DFT results

Calculations on wolframite-type MnMoO4 with r2SCAN0 (remark: not the ground state) yield a calculated band-gap energy of 2.57 eV.